Q: What does rev-vdW-DF2 give for the reaction CH3C(C)CHC(C)C* → CH3C(C)CHCC* + C* on Ru(0001) (remark: this method missed its lab check)?
A: The activation barrier relative to the adsorbed reactant is 0.93 eV.

Q: What does DFT-PBEsol give for substitutional Au on the Al site at the 1/2⟨110⟩ edge dislocation in Al (Fm3̄m) (Burgers vector 1/2⟨110⟩, line along ⟨112⟩, glide plane (111), one defect per 9.8 Å of line)?
A: The nearest-neighbor distance of Au at the dislocation core is 2.66 Å, the Loewdin partial charge of the gold atom at the dislocation core is 0.77 e, the core-centre distance of the minimum-energy site is 3.4 Å and the excess Voronoi volume of its most stable site in the clean dislocation core is -2.0 %.

Q: What does RPBE give for the jump of one matrix rhodium atom into an adjacent vacant rhodium site in RhSi (Pnma) (2.84 Å jump with fractional vector -0.5, 0, -0.1) (remark: not checked against measurements)?
A: The energy barrier Eb is 2.35 eV.

Task: estimate the rev-vdW-DF2 result for F₄MoO (P2₁/c) (remark: has imaginary modes).
Answer: minimum F-F distance 2.538 Å, d_min(F-Mo) 1.840 Å, d_min(F-O) 2.703 Å, d_min(Mo-O) 1.661 Å and minimum O-O distance 2.997 Å

Q: What does unimolecular rate theory on ωB97M-V//PBE0-D3(BJ) give for gaseous HI (10 Pa in 100 Pa of N2) (remark: this method missed its lab check on main-group rates)?
A: The upper-limit log10 k_tot (k_tot in s⁻¹), single-step unimolecular dissociation, all channels, 100 °C is -32.4, the upper-limit log10 k_tot (k_tot in s⁻¹), single-step unimolecular dissociation, all channels, 200 °C is -24.1, the upper-limit log10 k_tot (k_tot in s⁻¹), single-step unimolecular dissociation, all channels, 300 °C is -18.8 and the upper-limit log10 k_tot (k_tot in s⁻¹), single-step unimolecular dissociation, all channels, 400 °C is -15.0.

Task: estimate the scalar-relativistic PBE0 result for an isolated system of two neutral bromine atoms (lowest electronic state found, classical scattering by the repulsive part of the potential, by centre-of-mass energy) (remark: not checked against measurements).
Answer: σm at 100 eV 4.48 Å², σm at 300 eV 2.73 Å², σm at 1000 eV 1.45 Å² and σm at 3000 eV 0.763 Å²

Q: What does LAK with a full core hole on r²SCAN geometries give for an O atom (of a hydroxyl; neighbours In at 2.12 Å (which has 6 O), In at 2.13 Å (6 O); H at 0.963 Å; 0.96 Å from the defect) at interstitial H (charge +1; as a hydroxyl; nearest metals In at 2.6 Å, In at 2.7 Å, Ga at 3.0 Å, Ga at 3.0 Å and Zn at 3.4 Å) in amorphous InGaZnO₄ (a-InGaZnO₄) (1 eV broadening, energy scale calibrated to ZnO's measured peak) (remark: such values missed their lab check; a learned potential made the glass)?
A: The rising-edge energy at 0.25 Mb in the O K-edge absorption spectrum is 532.83 eV, the center of gravity of the O K-edge absorption from 528 to 548 eV is 539.49 eV, the 1st peak energy in O K-XANES (of 3 peaks) is 534.5 eV, the hν at the 2nd of 3 O K-edge absorption maxima is 539.4 eV and the oxygen K-edge NEXAFS peak position (3rd peak out of 3) is 545.2 eV.

Task: estimate the DFT-r2SCAN result for Cl₂Cu₄La₅O₄P₄ (I4/mmm) (r2SCAN structure).
Answer: ballistic conductance per unit area across the (001) plane 0.00198 ×10¹⁵ S/m², ballistic conductance per unit area across the (100) plane 0.191 ×10¹⁵ S/m², ballistic conductance per unit area across the (110) plane 0.166 ×10¹⁵ S/m², ballistic conductance per unit area across the (101) plane 0.190 ×10¹⁵ S/m² and ballistic conductance per unit area across the (111) plane 0.165 ×10¹⁵ S/m²